Formula  System  Method  Shortest N_ads–Mo_surf bond distance [angstrom]  Largest Δr(Zr–N) upon adsorption [angstrom]  Largest Δr(Zr–C) upon adsorption [angstrom]  Largest Δr(C–H) upon adsorption [angstrom]
ZrCp(NMe2)3 adsorbed on bare Mo(110)  intact molecule, surface coverage 0.89 nm^-2  r2SCAN+rVV10  2.26  0.179  0.100  0.029